Calculated properties

[HSE06] A-type lanthanum oxide, substitutional Sr impurity at the La site, net magnetization 1 μB (q = 0), 0 μB (q = -1) (remark: the same atoms are lower as another defect; such energies were too low in their lab check): vertical emission energy if radiative (electron capture at charge 0) = 3.69 eV
[ωB97M-V/C-PCM//B3LYP-D4] Si-N bond breaking by acid hydrolysis (H3O⁺ in water, Si3N4 cluster model Si(NH2)2(OH)-NHSiH3), microsolvated by 4 extra waters, 1 mol/L etchant, associative route, not the most favorable path found (remark: this method missed its lab check; ωB97M-V's Si-N barriers are far below those from measured etch rates): Gibbs energy barrier at 25 °C (largest rise from the reactants or any minimum reached first) = 78.5 kJ/mol
[r2SCAN] CuZn (Pm-3m), stretched along [100], otherwise unconstrained (remark: so low a stress is rough, and there may be a later peak): true tensile stress (at 1% tensile strain) = 0.23 GPa, true tensile stress (at 2.5% tensile strain) = 0.64 GPa, true tensile stress (at 3.1% tensile strain) = 0.76 GPa, true tensile stress (at 3.8% tensile strain) = 0.86 GPa, true tensile stress (at 4.4% tensile strain) = 0.85 GPa, true tensile stress (at 5% tensile strain) = 0.77 GPa
[r2SCAN with semicore states] amorphous In-Ga-O with In:Ga = 2:1, O atom (bonded to 2 In and 1 Ga at 1.76 to 2.16 Å), defect-free, melt-quenched sample 7 (remark: such values missed their lab check; a learned potential made the glass; the sign means little, as η is near 1): quadrupole coupling C_Q of ¹⁷O = 5.62 MHz
[HSE06-D3(BJ) on r2SCAN+rVV10 geometries] a bilayer of ZrSSe (S-Zr-Se from the bottom) on ZrSe2 sliding from AbC AbC to AbC BcA stacking, sites lettered from the bottom, anions in capitals, strained to a common lattice (remark: not checked against measurements): change in the electrostatic potential step (vacuum above minus below) = -57.6 mV, switchable 2D polarization (half the magnitude of the change in the vertical dipole per area) = 0.255 pC/m
[r2SCAN+rVV10] α-cristobalite SiO2(101) with 4.9 single silanols per nm², band of the antisymmetric deformation of CH3 bonded to Si (6 modes per cell) at the reacting site before the step O-SiMe3* + Si2Cl6 → O-Si(SiCl3)Cl2* + SiMe3Cl (earlier: SiMe3(NMe2) binds at O-H and loses NMe2 as HNMe2; SiCl3 = trichlorosilyl), 1.6 nm² cell (remark: not checked against measurements): infrared intensity (per cell, field normal to the surface) = 9.5 km/mol
[r2SCAN+rVV10] shorted thin-film capacitor of wurtzite-structured Al0.67Sc0.33N(0001) with Ti-terminated TiN(111) as top and bottom electrodes, 8 cation planes thick, ordered alloy with zigzag chains of the rarer cation, rock-salt TiN strained to fit the film, abrupt single-domain model, with 1 N removed and 1 O added for each outermost cation at its top interface, polarized away from the top interface (remark: not checked against measurements; the electrode is strained by up to 5.6%): shift of the top interface's electron barrier from the stoichiometric interface's = 0.34 eV
[HISS] GaN (gallium nitride), interstitial H atom neighboring an interstitial F atom, net magnetization 0 μB (q = +2), 1 μB (q = +1) (remark: the same atoms are lower as another defect; a lower electronic state was found; it has rearranged away from the named sites; one vibration describes it poorly; such values missed their lab check): Huang Rhys factor (charge +2, from the geometry of charge +1) = 61, effective phonon energy (charge +2, along the +2/+1 configuration coordinate) = 51 meV, effective phonon energy (charge +1, along the +2/+1 configuration coordinate) = 34 meV
[r2SCAN] amorphous indium gallium zinc oxide with an atomic ratio of In:Ga:Zn = 4:1:1, In atom (bonded to 6 O; 3.81 Å from the defect) at interstitial H (charge +1; as a hydroxyl; nearest metals In at 2.6 Å, In at 2.7 Å, In at 2.7 Å, In at 3.0 Å and In at 3.1 Å) (remark: such values missed their lab check, which had only other elements; a learned potential made the glass): quadrupole coupling C_Q of ¹¹⁵In = -199 MHz, field-gradient asymmetry η = 0.31
[RPBE//rev-vdW-DF2] splitting of surface-bound N2O into surface-bound NO and one N adatom on Mo(110) with C6H5C2H5 preadsorbed at an areal density of 1.7 nm⁻², 1.75 nm² cell, PhEt: ethylbenzene (remark: not checked against measurements; it may split as it lands; the search may have missed a lower arrangement of the layer): reaction energy (each species adsorbed separately) = -2.11 eV
[r2SCAN+rVV10] β-ZrF4 (-111) facet, reaction ZrI* + F* + HI(g) → ZrI2* + HF(g) at a top Zr atom (originally bonded to 6 F), surface area of 1.80 nm² per cell (remark: not checked against measurements): reaction energy of the ligand's uptake = 0.82 eV
[r2SCAN ΔSCF on r2SCAN+rVV10 geometries] amorphous HfO2 surface at a coverage of 6.7 OH per nm², C atom (in C2H5Zn; bonded to 2 H, C and Zn) of the adsorbed product of the step O-H* + ZnEt2 → O-ZnEt* + C2H6, coverage 0.84 × 10¹⁴ cm⁻² (remark: its lab check passed, but had no case like this; one small patch, and a learned potential made the glass; the product may have lower forms): core-level C 1s binding energy (from the vacuum level of the adsorbate-free surface, calibrated to one measured line) = 288.36 eV
[r2SCAN+rVV10] β-Si3N4(0001) covered with NH2 (6.0 nm⁻²) and NH (6.0 nm⁻²), band of the antisymmetric C-H stretch of CH3 bonded to O (4 modes per cell) at the reacting site after the step N-H* + Si(nPr)(OMe)3 → N-Si(nPr)(OMe)2* + MeOH, in-plane cell area of 1.5 nm² (remark: such values missed their lab check in r2SCAN+rVV10; the product may have lower forms): harmonic wavenumber (intensity-weighted mean) = 3062 cm-1, anharmonic wavenumber (Morse estimate) = 2929 cm-1, harmonic wavenumber with D in place of H = 2271 cm-1
[LAK on r2SCAN geometries] amorphous indium gallium zinc oxide with an atomic ratio of In:Ga:Zn = 2:1:3, Zn atom (bonded to 4 O at 1.85 to 2.35 Å), defect-free, melt-quenched sample 7 (remark: such values missed their lab check; a learned potential made the glass): quadrupole coupling C_Q of ⁶⁷Zn = 49.9 MHz
[r2SCAN+rVV10] shorted thin-film capacitor of wurtzite-structured ZnO(0001) with Ti-terminated TiN(111) as top and bottom electrodes, 8 cation planes thick, rock-salt TiN strained to fit the film, single domain, planes counted from the interface that the polarization points away from (remark: not checked against measurements; an interface reacted): out-of-plane polar cation-anion offset in cation plane 7 = 0.61 Å, out-of-plane polar cation-anion offset in cation plane 8 = -0.41 Å
[r2SCAN+rVV10] hydroxylated α-Al2O3(0001) (15.3 bridging OH/nm²), band of the O-H stretch of OH bonded to two Al (the lower in wavenumber of 2 such; one mode per cell) at the reacting site before the step O-H* + RuCp2 → O-Ru(C5H5)* + CpH, in-plane cell area of 1.4 nm²: mean length of the stretching bonds = 0.961 Å, Cartesian force constant between the bond's two atoms (along the bond) = 49.2 eV/Å²